Simulation summary

1. Hg2Zn5S6Se in Cm, N substituting for S (site 1 of 6), 16.7% N: r2SCAN+D3(BJ)-ATM calculated largest energy gap near the Fermi level 1.085 eV, calculated E_gap (HOMO-LUMO) 0.000 eV
2. HfSnPtSe₆ in Cm, no. 8, Hᵢ⁰ defect, 27-atom cell: rVV10 calculated largest energy gap near the Fermi level 0.378 eV, calculated E_gap (HOMO-LUMO) 0.000 eV
3. Cd5Zn2S4Se3 in R3m: optB88-vdW calculated largest energy gap near the Fermi level 0.648 eV, calculated E_gap (HOMO-LUMO) 0.648 eV
4. NaScP₂S₆ in Fdd2, no. 43, Bi_S defect (site 2 of 3), 1 in 24: DFT-HSE06 calculated largest energy gap near the Fermi level 1.246 eV, calculated E_gap (HOMO-LUMO) 1.246 eV, total spin magnetic moment of the cell 1 μ_B, maximum site-projected spin moment 0.296 μ_B